(11-20)-oriented In2GaAs2Sb surface (P3m1, #156), 8.6 Å thick; PET-OMat-S (machine-learned potential); surface energy 0.34 J/m2
hcp Fe (P63/mmc), (0001) surface, 9.6 Å film; MEAM (force field); surface energy 2.11 J/m2 [experiment: Fe (phase not stated): mean surface energy 2.1 J/m² (generally measured just below melting point)]
(100)-oriented perovskite YMO surface, 5.6 Å thick; SevenNet-0 (machine-learned potential); surface energy 0.98 J/m2
(11-20)-oriented NbWCN surface (P3m1, #156), 5.9 Å thick; BLYP (remark: doubtful: it includes the strain energy of another functional's geometry); surface energy 2.68 J/m2
(100)-oriented ordered CdS0.4Se0.4Te0.2 surface (Imm2, #44), 6.4 Å thick; PET-OMAD-S (machine-learned potential); surface energy 0.36 J/m2
(0001)-oriented hexagonal tungsten disilicide surface (P6422, #181), 4.4 Å thick; rev-vdW-DF2 (remark: doubtful: it includes the strain energy of another functional's geometry); surface energy 2.34 J/m2
(11-20)-oriented NiCuAl3 surface (P3m1, #156), 4.1 Å thick; GGA-PBEsol; surface energy 1.58 J/m2
tungsten diphosphide (WP2) (C2/m, #12), (100)-oriented surface, 11.2 Å thick; GGA-PBE; surface energy 1.51 J/m2